r2SCAN gives La$_{3}$AlO$_{6}$ (Cmc2$_{1}$, #36) a shear modulus of 49 GPa and a Young's modulus of 130 GPa.
r²SCAN+rVV10 gives Pnma MoO$_{3}$(100) deposited on Pm$\bar{3}$m ScF$_{3}$(110) a separation work of 0.390 J/m^2, a shortest interfacial contact distance of 2.48 angstrom and a dipole-induced potential shift at the interface of -1.61 eV.
r²SCAN+rVV10 gives Pnma HfSi(001) deposited on Fm$\bar{3}$m Au(110), fit 4 a separation work of 2.97 J/m^2, a shortest interfacial contact distance of 2.35 angstrom and a work function difference (film minus the substrate) of -1.18 eV.
r²SCAN+rVV10 gives P63mc CdSe(11-20) on P3121 Te(10-10) a separation work of 0.215 J/m^2, a shortest interfacial contact distance of 3.32 angstrom and a dipole-induced potential shift at the interface of 0.158 eV.
r²SCAN+rVV10 gives Cmcm ScGe$_{2}$(010) deposited on Pnma NiSi(001) a separation work of 2.52 J/m^2, a shortest interfacial contact distance of 2.31 angstrom and a work function difference (film minus the substrate) of 0.538 eV.
r²SCAN+rVV10 gives Fd-3m ZnFe2O4(100) on Fdd2 Ba3P4(110) a separation work of 1.97 J/m^2 and a shortest interfacial contact distance of 2.41 angstrom.
r²SCAN+rVV10 with HSE06 band edges gives the P6$_{3}$mc ZnO(11$\bar{2}$0)/Pnna BiTaO$_{4}$(010) heterojunction a valence band offset ΔE$_{v}$ (positive if lower in the substrate) of 0.581 eV and a conduction band offset ΔE$_{c}$ (positive if lower in the substrate) of -1.11 eV.
r²SCAN+rVV10 gives Fd-3m LaRu2(110) on Fd-3m Si(110), fit 2 a shortest interfacial contact distance of 2.29 angstrom and a dipole-induced potential shift at the interface of -1.88 eV.